We ran HSE06 on Sr8Co3Ru (space group Pm-3m) (on the lattice of Sr8RuIr3) and found that its calculated band gap is 0.00 eV.
When ZnTiO3 (space group Cmc21) is calculated with r2SCAN, the volume is 10.5 Å³/atom.
We ran r2SCAN on MgLaCu2Ge2 (space group No. 164) and found that its density is 6.526 g/cm³, its mean distance to the nearest neighbour is 2.623 Å, its lattice constant a is 4.220 Å, its lattice constant c is 7.187 Å and its mean distance from the Cu site to its 7 nearest neighbours is 2.630 Å.
We ran LDA on Ba2AgP (space group No. 166) and found that its elastic Debye temperature is 169.8 K.
We ran MS-PBEl on Fe2Ni3Pt (space group No. 123) (remark: doubtful: it includes the strain energy of another functional's geometry) and found that its formation energy is -0.08 eV/atom.
We ran r2SCAN+D3(BJ) on alpha-Bi2SeO5 (space group No. 39) (-0.8% uniaxial strain parallel to [001]) and found that its lowest optical phonon at the zone centre (negative if imaginary) is 19.44 cm⁻¹.
We ran HSE06 on BeMg3Se4 (space group No. 121) and found that its calculated band gap is 3.74 eV.
When In2Br5Cl (space group P1) is calculated with HSE06+D3, the mean distance from Br to its 2 nearest neighbours is 2.683 Å.